DFT results

SevenNet-0 (machine-learned potential) gives HfTaN2 (P-6m2) a volume of 11 Å³/atom.
GFN1-xTB (tight binding) gives AlB$_7$N$_8$ (Imm2, #44) (under an applied pressure of 6 GPa) a volume of 9 Å³/atom.